Computed values

| formula | symmetry | system | theory | remark | result |
|---|---|---|---|---|---|
| rupture of the Si–O bond of SiF₃-OSiH₃ (a molecular model of SiO₂) on attack by acetic acid in water | - | 3 added explicit waters, c(etchant) = 1 mol/L, along the associative path | r2SCAN-D4/SMD//B3LYP-D4 | this method missed its lab check | ΔG‡ at 25 °C (maximum rise in G from the reactants or any prior minimum) 47.4 kJ mol⁻¹; log10 of the per-bond transition state theory rate in s⁻¹ at 25 °C in 1 M etchant 4.5 |
| amorphous InGaZnO4 of low density (5.24 g/cm³) | - | Ga atom (bonded to 4 O; 3.68 Å from the defect) at an O vacancy with one H 4.2 Å away (charge -1; as H on metal; the missing O was bonded to 2 In and 1 Zn; the metals nearest to the vacant site are In at 1.6 Å, In at 1.8 Å, Zn at 2.2 Å, Zn at 2.6 Å and In at 3.4 Å) | DFT (r2SCAN) | such values missed their lab check; a learned potential made the glass; metals trap two of the electrons, and in HSE06 such forms are almost never as stable as charge +1; the sign means little, as η is near 1 | quadrupole interaction constant C_Q of the ⁷¹Ga nucleus -7.6 MHz; quadrupolar asymmetry parameter ηQ 0.90 |
| wurtzite ZnO with Cd on 8.33% of the cation sites | - | (0001) film at 0% biaxial strain, one quasi-random Zn44Cd4O48 cell, uniform polarization reversal through the layered hexagonal structure | DFT-LDA | the same calculation in r2SCAN+rVV10 missed its lab check; real films switch at far lower fields | homogeneous-switching coercive field from the path's steepest slope, forward 30.3 MV/cm; theoretical intrinsic coercivity from the steepest slope of the polarization-reversal path, backward 30.1 MV/cm |
| surface obtained by adding 5.3 O atoms per nm² to bare Ru(0001) | - | recoil ejection of O from the surface, outward normal impulse on an outermost oxygen atom bound to the surface via 3 ruthenium neighbors, 0.76 nm² simulation cell at 0 K | DFT (r2SCAN) | this method missed its lab check on differences between elements' cohesive energies | energy required to fully detach neutral O without re-optimisation of any atomic positions 5.37 eV |
| gaseous InH(NMe2)2 | - | name: bis(dimethylamido)hydridoindium | binary-encounter-Bethe (BEB) theory on G0W0 levels//ωB97X-D3(BJ) | not checked against measurements | position of the maximum in the electron ionisation cross-section 74 eV |
| α-cristobalite SiO₂(101) surface with 4.9 single silanol groups per nm² | - | surface O atom (bonded to H and Si, and to In of the adsorbate; donating an H bond to O; 0.1 Å below the adsorbate-free surface's top heavy atom) beside intact adsorbed InBr3, surface coverage 0.61 nm⁻² | r2SCAN ΔSCF on r2SCAN+rVV10 geometries | its lab check passed, but had no case like this | O 1s core-level binding energy (CLBE, from the surface's pre-adsorption vacuum level, aligned to one measured peak) 539.29 eV; oxygen 1s core-electron binding energy shift (ΔCEBE) from the same level in the substrate 1.31 eV; initial-state O 1s chemical shift referenced to the substrate signal 1.36 eV; ΔBE_final(O 1s) vs. substrate peak -0.05 eV |
| stibnite Sb2S3 | Pnma | interstitial O, in the growth that favours it most, with chemical potentials relative to the elements of -1.96 eV for O | r2SCAN+rVV10 with HSE06 band edges | a lower state may be missing; not checked against measurements | formation energy in the -2 charge state with the Fermi level at the valence band maximum 2.64 eV; defect formation energy at mid-gap 0.82 eV |
| Mo(110)-(2×1)-O surface, 0.5 ML O in threefold hollows | - | band of the skeletal bend at N bonded to two C and two Mo (mixed with the antisymmetric Mo-N stretch of N bonded to two C and two Mo; the lower in wavenumber of 2 such; one mode per cell) at the reacting site after the step SiMe3(NMe2) → SiMe3* + NMe2*, A_cell = 1.1 nm² | r2SCAN+rVV10 | not checked against measurements; the product may have lower forms | infrared intensity per cell for polarization perpendicular to the surface 0.0 km/mol |
| C-type Y₂O₃ | - | Sb-on-Y substitution (Sb_Y), charge -3, spin 1/2, on the Y site with 6 O at a mean 2.28 Å, about C2 symmetry, nucleus: Y with 6 O at 2.18 to 2.37 Å, 3.29 Å from the atom with the most spin, mean of 2 alike | DD-PBE0 on HSE06 geometries | this charge is never the stable one | atomic spin population (Voronoi partitioning) 0.032 electrons |
| the transition state of the gas-phase ligand exchange Rh(EtCp)(CO)2 + AlCl3 → RhCl(CO)2 + Al(EtCp)Cl2 | - | singlet path, step 2 of 2 | ωB97X-D3(BJ) | - | separation of the aluminum and carbon atoms between which the reaction forms a bond 1.99 Å; Mayer bond order of the Al–C bond formed in the reaction 1.07 |
| β-Ga₂O₃ | #12 | K-on-Ga substitution (K_Ga), charge +1, spin 3/2, on the Ga site with 4 O at a mean 1.84 Å, about C1 symmetry, nucleus: Ga with 6 O at 1.93 to 2.09 Å, 1.98 Å from the atom with the most spin | PBEsol on HSE06 geometries | a lower, rearranged state exists | e²qQ/h for ⁶⁹Ga 12.8 MHz; atomic spin population (Voronoi partitioning) -0.006 electrons |
| pristine C54 TiSi₂(001) | - | surface Ti atom (bonded to 8 Si, and to C and Co of the adsorbate; 0.1 Å below the adsorbate-free surface's top heavy atom) beside reacted Co(CO)3(NO) (split into C3CoO3 (on Si and Ti), N (on Si and Ti) and O (on Si and Ti)), surface coverage 0.64 nm⁻² | r2SCAN ΔSCF on r2SCAN+rVV10 geometries | its lab check passed, but had no case like this; the thin slab distorts; the surface is metastable, as it has a lower form; other products may be lower | titanium 2p3/2 core-electron binding energy shift (ΔCEBE) from the same level in the substrate 0.53 eV; initial-state Ti 2p3/2 chemical shift referenced to the substrate signal 0.89 eV; ΔBE_final(Ti 2p3/2) vs. substrate peak -0.36 eV |
| Ti at the Σ3 (112)[1-10] symmetric tilt grain boundary in fcc Ir | - | 1.38 solute atoms per nm² | DFT (r2SCAN) | this method missed its lab check; the solute's site lies off the boundary plane | minimum segregation energy over all sites, relative to the most stable bulk Ir site (negative if bound) 0.11 eV |
| ordered Hf₀.₅Zr₀.₅O₂ | #7 | Ag-on-Hf substitution (Ag_Hf), polar orthorhombic phase, Hf and Zr in alternate (001) planes, charge -2, spin 1/2, about C1 symmetry, nucleus: Zr with 7 O at 2.05 to 2.24 Å, 3.44 Å from the atom with the most spin | DD-PBE0 on HSE06 geometries | hardly checked against measurements for such a metal; the isotropic part is numerically unsure by about 3 MHz; the isotropic part lacks core polarization | isotropic hyperfine parameter a for zirconium-91 2.64 MHz |
| baddeleyite (ZrO₂) | - | vacancy-Ga pair (V_O–Ga_Zr), charge +2, spin 1/2, on the O site with 3 Zr at a mean 2.09 Å, about C1 symmetry, nucleus: O with 3 Zr at 2.02 to 2.26 Å, 2.54 Å from the atom with the most spin | PBEsol on HSE06 geometries | - | isotropic part of the ¹⁷O hyperfine tensor -13.6 MHz; ¹⁷O dipolar hyperfine coupling T (A∥ = a_iso + 2T) -18.4 MHz; oxygen-17 quadrupole coupling constant (QCC) -1.87 MHz; atomic spin population (Voronoi partitioning) 0.116 electrons |
| an N dangling bond (backed by two Ga and one Al) with added F near the interface of Si3N4 on the polar faces of Al0.25Ga0.75N | - | 1.1 Å into the Al0.25Ga0.75N from interface 2, the N face, (000-1), of Al0.25Ga0.75N against Si3N4 | DFT (r2SCAN) | one site in one model; the site was built around H, so may be tight; a lower structure may be missing; the passivant doesn't stay bonded at the defect; the defect moves or rebonds away from this site; its depth differs with its charge; not checked against measurements | energy to release F into an interstitial site 6.0 Å into Al₀.₂₅Ga₀.₇₅N, Fermi level mid-gap in Al₀.₂₅Ga₀.₇₅N 1.76 eV; binding energy of F (positive for bound) referenced to the F interstitial 6.0 Å deep in Al₀.₂₅Ga₀.₇₅N, EF at the conduction-band minimum of Al₀.₂₅Ga₀.₇₅N 1.51 eV |
| GaAs | - | interstitial Ir atom (Irᵢ), charge -1, atom: Ga with 1 Ir at 2.38 Å and 4 As at 2.38 to 2.79 Å, 2.4 Å from the defect | DFT (r2SCAN) | - | ground-state Bader charge of Ga 0.65 e; Δq_Bader(Ga) relative to the pristine bulk -0.02 e |
| 4H-SiC | P63mc | Cl on C's site next to interstitial F, 4H polytype, charge +1, spin 1/2, on the hexagonal site of C, about C1 symmetry, nucleus: Si with 3 C at 1.83 to 1.84 Å, 1 Cl at 2.55 Å and 1 Si at 2.63 Å, with the most spin | hybrid DFT (HSE06) | the isotropic part lacks core polarization | A_iso(²⁹Si) -102 MHz; axial component b of the ²⁹Si hyperfine tensor (A∥ = a + 2b) -45.7 MHz |
| an O vacancy near the interface of amorphous Al2O3 on monolayer MoS2 | - | 6.2 Å into the amorphous Al2O3 from interface 1, at a site bonded to 3 Al | HSE06+D3(BJ) | one site in one model; one charge is only metastable; this method missed its lab check; includes rebonding | optical charge transition level from 0 to +1 with respect to the VBM of single-layer MoS₂, positive upward 0.67 eV; reorganization energy in the final charge state, q = 0 → +1 1.83 eV; 1D configuration coordinate offset ΔQ, charge states +1/0 5.7 amu^½ Å |
| a 6-atom Mo cluster on bare monoclinic WO3(001) | - | lowest heaped or upright form | r2SCAN+rVV10 | an atom lies within the surface | shortest Mo-Mo bond length in the cluster 2.33 Å; shortest bond length to surface O 2.04 Å; cluster charge by Bader (QTAIM) partitioning 3.78 e; net Hirshfeld spin moment of the cluster 0.0 μ_B; E_adh (vs. isolated cluster at its as-adsorbed geometry, positive if bound) 12.35 eV |
| gas-phase ligand exchange ScCp2Cl + Al(CH3)3 → Sc(CH3)Cp2 + Al(CH3)2Cl | - | - | ωB97X-D3(BJ) | - | Sc–Cl bond distance (reacting bond, first reactant) 2.37 Å; Sc–Cl Mayer bond order in the first reactant (reacting bond) 1.00; Hirshfeld atomic charge on scandium in reactant 1 0.44 e; bond distance d(Al–C) (reactant 2, reacting bond) 1.96 Å; Mayer bond order (MBO) of the reactive Al–C bond in the second reactant 1.05; q_Hirshfeld(Al) in reactant 2 0.59 e |
| CO adsorbed on fluorinated bixbyite In2O3(111), with 10.1 F per nm² | - | coverage 0.56 per nm², intact | r2SCAN+rVV10 | one of several forms of this termination | shortest interfacial C-In bond, adsorbate C to substrate In 2.47 Å; largest change in C–O bond distance upon adsorption -0.007 Å |
| SnS-type SnSiTe₂ monolayer, SiTe side up and SnTe side down | - | structural relaxation initialized in a polar state | DFT (PBEsol) | not checked against measurements; another form is lower than the polar one | cation effective charge over the full polar displacement 6.5 e |
| Y₂Si₂O₇ in non-crystalline form | - | one Ar atom, most stable site in a single supercell, center 2.44 Å from the nearest unperturbed host atom, shortest guest–host distance d(Ar–O) = 2.68 Å | r2SCAN+rVV10 | not checked against measurements; a learned potential made the glass | E(host + dissolved gas) − E(host) − E(free gas) 0.57 eV; change in zero-point energy on dissolution 0.03 eV |
| gas-phase oxidative addition of N₂H₄ to Ir(CH₂CHCH₂)(CO)₃ to form Ir(CH₂CHCH₂)(NH₂)₂(CO)₃ | - | - | ωB97X-D3(BJ) | - | Hirshfeld atomic charge on iridium in reactant 1 0.07 e; length of the reacting N–N bond in the second reactant 1.42 Å; Mayer bond index of the reacting N–N bond of the second reactant 1.08; Hirshfeld charge q(N) at the reaction centre of the second reactant -0.23 e |
| amorphous In-Ga oxide (In:Ga = 1:5) | - | Ga atom (bonded to 5 O; 3.40 Å from the defect) at interstitial H (charge -1; as a hydroxyl; nearest metals Ga at 2.3 Å, Ga at 2.8 Å, Ga at 2.8 Å, Ga at 2.8 Å and Ga at 3.2 Å) | DFT (r2SCAN) | such values missed their lab check; a learned potential made the glass; the structure isn't a minimum in HSE06; metals trap two of the electrons, and in HSE06 such forms are almost never as stable as charge +1 | quadrupole interaction constant C_Q of the ⁷¹Ga nucleus 15.4 MHz; quadrupolar asymmetry parameter ηQ 0.22 |
| bare Al(111) | - | ordered monolayer of the phosphonic acid C18H39O3P (R-PO(OH)2 → RPO3H* + ½ H2, R = octadecyl) | optB88-vdW on rev-vdW-DF2 geometries | this kind of calculation missed its lab check | molecular areal density of lowest energy per molecule (candidates 3.63, 4.15 and 4.84) 3.63 molecules/nm² |
| amorphous oxide with a metal composition of In:Ga:Zn = 1:1:2 | - | Zn atom (bonded to 4 O; 2.99 Å from the defect) at interstitial H (charge +1; as a hydroxyl; nearest metals Ga at 2.5 Å, In at 2.6 Å, In at 2.7 Å, Ga at 2.9 Å and Zn at 3.0 Å) | HSE06 on r2SCAN geometries | such values missed their lab check; a learned potential made the glass | ⁶⁷Zn quadrupolar coupling constant C_Q -11.8 MHz |
| Ta₂N | #164 | unsupported nanowire of diameter 1.15 nm with its axis along [21̄1̄0], made, 24-atom Ta₁₆N₈ repeat unit, axial transport at 300 K | PBEsol on rescaled r2SCAN geometries | not checked against measurements | ballistic conductance at -0.2 eV relative to the Fermi level 7.21 G₀; ballistic conductance at -0.1 eV relative to the Fermi level 6.32 G₀; ballistic conductance at +0.1 eV relative to the Fermi level 5.43 G₀; ballistic conductance at +0.2 eV relative to the Fermi level 7.17 G₀ |
| Si dangling bond with N_3 back-bonding and an added H, near the Si₃N₄/GaN interface on the polar faces | - | GaN(0001̄)/a-Si₃N₄, N face, interface 2, distance 1.0 Å into a-Si₃N₄ | DFT (r2SCAN) | one site in one model; a lower structure may be missing; a form with H as a separate proton is probably lower; not checked against measurements | final-minus-initial energy of the passivation reaction, exchanging atoms with molecular H₂, at EF = Ev + Eg/2 of GaN -0.45 eV |
| amorphous gallium-zinc oxide (2:1 Ga:Zn) | - | O atom (bonded to 2 Ga and 2 Zn; 3.57 Å from the defect) at an O vacancy (charge 0; the missing O was bonded to 2 Ga and 2 Zn; nearest metals Zn at 2.1 Å, Ga at 2.2 Å, Ga at 2.2 Å, Zn at 2.3 Å and Ga at 3.5 Å) | LAK on r2SCAN geometries | such values missed their lab check; a learned potential made the glass | ¹⁷O C_Q -2.92 MHz |
| an adatom of Ga on free-standing monolayer 2H-MoTe2 | - | - | hybrid DFT (HSE06) | not checked against measurements | neutral defect formation energy relative to bulk Ga 1.43 eV |